Simulation summary

Within HSE06, a (112̄0) slab of Na₂Li₂SrP₂ [R3̄m] (film 8.8 angstroms in thickness) is found to have an electron affinity of 2.30 eV. An isolated sheet of orthorhombic silicon diphosphide [Pnma] (2L) was studied in EV93, where its electron affinity equals 3.86 eV. A (1 1 0) slab of NaAgC₂ [P4/mmm] (film 15.8 angstroms in thickness) was studied in TASK, where its electron affinity equals 2.78 eV. Within PBEsol, the (100) surface of Na2AgAsS4 [I-4] (10.5 Å film) is found to have an electron affinity of 4.22 eV. The (11-20) surface of KScSe2 [R3m] (13.8 Å film) was studied in HSE06, where its electron affinity equals 2.38 eV. A (1 0 0) slab of MgHg₂Zn₂Te₅ [Imm2] (film 6.7 angstroms in thickness) was studied in HSE06, where its electron affinity equals 3.66 eV. Within LDA, an isolated sheet of AuTlBr₄ [C2/m] (3L) is found to have an electron affinity of 5.91 eV. The (100) surface of TiS [I41md] (11.2 Å film) was studied in HISS, where its electron affinity equals 4.09 eV. Within vdW-DF, the (100) surface of Ag3PTe4 [Pmn21] (8.7 Å film) is found to have an electron affinity of 3.34 eV. Within PBEsol, a (1 0 0) slab of Rb₂KOCl [Cmcm] (film 8.2 angstroms in thickness) is found to have an electron affinity of 1.32 eV. Within r2SCAN+rVV10, a (1 1 0) slab of Cs₂LiFeCl₆ [Fm3̄m] (film 7.1 angstroms in thickness) (remark: not the ground state) is found to have an electron affinity of 5.16 eV. Within PBEsol, the (110) surface of NaAlSe2 [I-42d] (11.7 Å film) is found to have an electron affinity of 2.99 eV.